Simulation summary

Crystal; Case; Theory; Remark; 200 °C forward rate constant per site at unit coverages, log10(k/s⁻¹); 300 °C forward rate constant per site at unit coverages, log10(k/s⁻¹); 400 °C forward rate constant per site at unit coverages, log10(k/s⁻¹); log10(k_rev/s⁻¹) at 300 °C, per site at unit coverages
reaction Ru(dmpd)* + H* → Ru* + Hdmpd* on Ru(10-15); Hdmpd: 2,4-dimethyl-1,3-pentadiene, dmpd: 2,4-dimethylpentadienyl; harmonic transition-state theory on rev-vdW-DF2; "this method missed its lab check on barriers; the saddle is only one stage's, and another may be higher; DFT didn't follow the whole path"; -2.1; 0.4; 2.2; 4.5
the reaction MoOF4* + AlH2* → MoOF3* + AlH2F* on Mo(110); -; harmonic transition-state theory on RPBE//rev-vdW-DF2; -; 8.4; 9.1; 9.6; -6.5